compound	symmetry	case	method	density of electronic states g(E) within roughly 0.4 eV on either side of the Fermi level [states/eV per atom]
Zr2AuAl2	P4/mbm	Pt substituting for Au, 1 in 8	N12	0.440